First-principles data

Task: estimate the MACE-MPA-0 (machine-learned potential) result for the (100) surface of In5As3Sb2 [C2/m] (9.3 Å film).
Answer: surface energy σ 0.34 J m⁻²